With r2SCAN, we obtain for TiS (P63/mmc) a lattice parameter a of 3.266 Å and a length of lattice vector c of 6.418 Å. In experiments on TiS (P63/mmc), a = 3.299, c = 6.38 Å (NiAs type, 298 K).
With SevenNet-l3i5 (machine-learned potential), we obtain for Nb3VC2N2 (P3m1) a C44 of 83.06 GPa and a Poisson's ratio (Voigt–Reuss–Hill average) of 0.330.
With HSE06@PBE, we obtain for a nanosheet of Sn3MgO4 (remark: doubtful) an ionisation energy of 6.03 eV.
Calculations on a nanosheet of Janus PtSSe (P3m1) (2 layers) with rev-vdW-DF2 yield a cleavage energy of 0.47 J/m^2.
Calculations on a neutral Ga-on-Al antisite (site 1 of 2) in ScGaAl2Se6 (R3) (40-atom cell) with r2SCAN yield an average outward movement of the atoms coordinating the defect site of 0.032 Å and a maximum displacement of a host atom from its unrelaxed position of 0.047 Å.
With PBE, we obtain for a neutral O interstitial in NaLiO (P63/mmc) (24-atom cell, from the pure elements) a defect formation energy of -0.29 eV.
With PBEsol, we obtain for rhombohedral TiZrPbSnO6 (R3m) an electron effective mass of 1.57 m₀.
With PET-MAD-S 1.6+D3(BJ) (machine-learned potential), we obtain for a (110) slab of tetragonal NbP (I4_1md) (3.5 Å film) an E_surf of 2.53 J/m^2.
With PBEsol, we obtain for Mg4SSeTe2 (Pmm2) (remark: doubtful) an average volume per atom of 28.5 Å³/atom.
With r2SCAN, we obtain for monoclinic Al2In2N3P (Cm) an average volume per atom of 15.1 Å³/atom.
Calculations on a (11-20) slab of CaKCO3F (about 8 Å thick, with S for the outermost O) with PBEsol yield an ionisation energy of 5.54 eV.
Calculations on a (11-20) slab of trigonal GeSi2 (P3m1) (5.9 Å film, hydrogen-capped) with PBEsol (remark: doubtful: it includes the strain energy of another functional's geometry) yield a surface energy referenced to the bulk and molecular H2 of 0.132 J/m^2.
Calculations on AlInGaPSb2 (C2221) with r2SCAN yield an average volume per atom of 27.8 Å³/atom.
With MS2, we obtain for a (11-20) slab of hexagonal ordered Si0.5Sn0.5 (P6_3mc) (6.3 Å film, hydrogen-capped) (remark: doubtful: it includes the strain energy of another functional's geometry) a surface energy referenced to the bulk and molecular H2 of 0.205 J/m^2.
Calculations on a (110) slab of tetragonal TaZrC2 (P4/mmm) (9.2 Å film) with PW91 yield a WF of 3.48 eV.
Calculations on a neutral Se vacancy in a sheet of Ge2SSe (32-atom cell) with HSE06 yield a calculated largest Eg near the Fermi energy of 1.519 eV and a calculated energy separation between the highest filled and lowest empty states of 1.519 eV.